Calculated properties

Calculations on a substitutional scandium impurity at the silicon site complexed with a fluorine interstitial defect in 4H-SiC (ground-state structure at each charge state q) with r2SCAN (remark: not checked against measurements) yield an algebraically smallest eigenvalue of P_ij, the elastic dipole tensor, in the 0 charge state (positive if the crystal expands) of 24.4 eV, an intermediate eigenvalue of the elastic dipole tensor in charge state 0 (positive for lattice expansion) of 24.6 eV and an elastic dipole tensor, max. principal value (q = 0, > 0 for expansion) of 35.3 eV.
With r2SCAN, we obtain for a substitutional niobium impurity at the gallium site in wurtzite GaN (ground-state structure at each charge state q) (remark: not checked against measurements) a minimum principal component of the elastic dipole tensor, charge state +2, Fermi level at the valence band maximum (positive for expansion) of 2.6 eV, an intermediate principal value of the elastic dipole tensor (positive = expansive) for charge state +2, Fermi level at the VBM of 11.7 eV and a highest principal component of the elastic dipole tensor, P_max (charge state +2, Fermi level at the valence band maximum, positive for expansion of the host) of 11.7 eV.